DFT results

Quantum ESPRESSO (PBE, equivalent core) predicts that the HO-Si(O)-O-Si-H dimer configuration at ε = +0.5% has an O 1s XPS peak shift of 0.39 eV and a Si(2p) core-electron binding energy shift at the right atom of 1.20 eV.
r2SCAN ΔSCF with a full core hole gives the H3CO-Si(NH)(O)-S-Si-H dimer configuration at ε = +1.1% an O 1s XPS peak shift of 0.50 eV and a Si 2p binding energy shift of the left atom of 2.60 eV.
VASP (PBE, half hole) predicts that the dimer configuration with oxygen bridging H–Si on the left and Si(O)(O)–OCH3 on the right has an O 1s XPS peak shift of 0.99 eV, a Si 2p binding energy shift of the left atom of 1.34 eV and a Si(2p) core-electron binding energy shift at the right atom of 3.89 eV.
VASP (PBE, half hole) predicts that the H3CO–Si–NH–Si–NH2 surface dimer under −1% strain has an O 1s XPS peak shift of 0.45 eV and a Si(2p) core-electron binding energy shift at the right atom of 1.02 eV.
VASP (PBE, initial state) predicts that the dimer configuration with oxygen bridging H–Si on the left and Si(O)(O)–OH on the right has an O 1s XPS peak shift of -0.10 eV and a Si(2p) core-electron binding energy shift at the right atom of 1.80 eV.
Quantum ESPRESSO (PBE, equivalent core) gives H2N–Si(O)–Si–OH dimers an O 1s XPS peak shift of -0.01 eV and a Si 2p binding energy shift of the left atom of 1.05 eV.
VASP (PBE, half hole) predicts that the +0.5%-strained surface with H2P–Si(O)–Si–OH dimers has an O 1s XPS peak shift of -0.31 eV and a Si 2p binding energy shift of the left atom of 0.50 eV.
VASP (PBE, half hole) predicts that the H3C–Si–CH2–Si–OH surface dimer under +1.5% strain has an O 1s XPS peak shift of -0.04 eV and a Si 2p binding energy shift of the left atom of 0.64 eV.
VASP (PBE, half hole) gives the H3CO-Si-O-Si(NH)-H dimer configuration an O 1s XPS peak shift of 0.17 eV and a Si(2p) core-electron binding energy shift at the right atom of 1.27 eV.
Quantum ESPRESSO (PBE, equivalent core) predicts that the HO-Si(NH)-O-Si-H dimer configuration at ε = +1.5% has an O 1s XPS peak shift of 0.35 eV, a Si 2p binding energy shift of the left atom of 1.92 eV and a Si(2p) core-electron binding energy shift at the right atom of 1.22 eV.
Quantum ESPRESSO (PBE, equivalent core) predicts that the H–Si–O–Si–OCH3 dimer configuration has an O 1s XPS peak shift of 0.23 eV and a Si 2p binding energy shift of the left atom of 1.24 eV.
VASP (PBE, half hole) predicts that a −1% strained surface of H3C–Si–O–Si(NH)–OCH3 dimers has an O 1s XPS peak shift of 0.59 eV and a Si 2p binding energy shift of the left atom of 1.29 eV.
VASP (PBE, half hole) predicts that the dimer-reconstructed HO–Si(O)(O)–O–Si–OH surface (strain: +1%) has an O 1s XPS peak shift of 1.62 eV, a Si 2p binding energy shift of the left atom of 3.90 eV and a Si(2p) core-electron binding energy shift at the right atom of 1.81 eV.
VASP (PBE, initial state) predicts that H3CO–Si–O–Si(O)(O)–Br dimers at +1% strain has an O 1s XPS peak shift of -0.34 eV and a Si(2p) core-electron binding energy shift at the right atom of 2.00 eV.
Quantum ESPRESSO (PBE, equivalent core) gives the F–Si(O)–CH2–Si–CH3 dimer system subjected to +1% applied strain an O 1s XPS peak shift of -1.07 eV, a Si 2p binding energy shift of the left atom of 1.83 eV and a Si(2p) core-electron binding energy shift at the right atom of 0.49 eV.
r2SCAN ΔSCF with a full core hole gives the Si–O–Si(O) dimer capped with bromine on the left and fluorine on the right an O 1s XPS peak shift of -0.53 eV and a Si 2p binding energy shift of the left atom of 1.63 eV.
VASP (PBE, half hole) gives the H2N-Si(O)-O-Si-H dimer configuration at ε = +0.5% an O 1s XPS peak shift of -0.77 eV, a Si 2p binding energy shift of the left atom of 1.82 eV and a Si(2p) core-electron binding energy shift at the right atom of 1.17 eV.
Quantum ESPRESSO (PBE, equivalent core) predicts that NC–Si–NH–Si(O)(O)–F dimers at −1% strain has an O 1s XPS peak shift of -0.36 eV and a Si(2p) core-electron binding energy shift at the right atom of 3.90 eV.
VASP (PBE, half hole) gives the HS–Si–Si(NH)–OCH3 surface dimer under −1% strain an O 1s XPS peak shift of -0.14 eV and a Si 2p binding energy shift of the left atom of 0.50 eV.
Quantum ESPRESSO (PBE, equivalent core) predicts that the H-Si-O-Si(O)-CH3 dimer structure at an applied strain of +1% has an O 1s XPS peak shift of -0.50 eV and a Si 2p binding energy shift of the left atom of 1.23 eV.
Quantum ESPRESSO (PBE, equivalent core) predicts that the H2N–Si–Si(O)–OCH3 surface dimer under −0.5% strain has an O 1s XPS peak shift of 0.20 eV and a Si 2p binding energy shift of the left atom of 0.52 eV.
VASP (PBE, half hole) predicts that a surface of NC–Si–O–Si(O)(O)–OH dimers has an O 1s XPS peak shift of -0.41 eV and a Si(2p) core-electron binding energy shift at the right atom of 3.35 eV.
r2SCAN ΔSCF with a full core hole gives the +2%-strained surface with F-Si-O-Si(NH)-Cl dimer units an O 1s XPS peak shift of -0.59 eV and a Si 2p binding energy shift of the left atom of 1.84 eV.
Quantum ESPRESSO (PBE, equivalent core) predicts that the H-Si-NH-Si(O)-F surface dimer at −1% strain has an O 1s XPS peak shift of -0.99 eV and a Si(2p) core-electron binding energy shift at the right atom of 2.29 eV.
Quantum ESPRESSO (PBE, equivalent core) gives the +1% strained F–Si–CH2–Si(O)(O)–F dimer structure an O 1s XPS peak shift of -0.36 eV and a Si(2p) core-electron binding energy shift at the right atom of 3.75 eV.
VASP (PBE, half hole) gives H3CO–Si(NH)(O)–O–Si–CCH dimers at +2% strain an O 1s XPS peak shift of 0.32 eV and a Si(2p) core-electron binding energy shift at the right atom of 1.42 eV.
Quantum ESPRESSO (PBE, equivalent core) gives the F–Si(O)(O)–O–Si–SH dimer under +0.5% strain an O 1s XPS peak shift of -0.06 eV and a Si(2p) core-electron binding energy shift at the right atom of 1.53 eV.
VASP (PBE, initial state) predicts that the H3CO-Si-Si-OH dimer structure has an O 1s XPS peak shift of 0.07 eV, a Si 2p binding energy shift of the left atom of 0.42 eV and a Si(2p) core-electron binding energy shift at the right atom of 0.42 eV.
VASP (PBE, initial state) gives the H3CO–Si–CH2–Si(O)(O)–OH dimer-terminated surface an O 1s XPS peak shift of 0.37 eV, a Si 2p binding energy shift of the left atom of 0.69 eV and a Si(2p) core-electron binding energy shift at the right atom of 0.90 eV.
Quantum ESPRESSO (PBE, equivalent core) gives a +1.5% strained surface of H3CO–Si–O–Si(NH)–OH dimers an O 1s XPS peak shift of 0.16 eV, a Si 2p binding energy shift of the left atom of 1.78 eV and a Si(2p) core-electron binding energy shift at the right atom of 1.86 eV.
VASP (PBE, half hole) gives the H2N-Si-NH-Si(O)-H dimer configuration an O 1s XPS peak shift of -1.36 eV, a Si 2p binding energy shift of the left atom of 1.16 eV and a Si(2p) core-electron binding energy shift at the right atom of 1.33 eV.
r2SCAN ΔSCF with a full core hole predicts that the HO-Si(O)(O)-Si-SH dimer structure has an O 1s XPS peak shift of 0.46 eV, a Si 2p binding energy shift of the left atom of 2.54 eV and a Si(2p) core-electron binding energy shift at the right atom of 0.75 eV.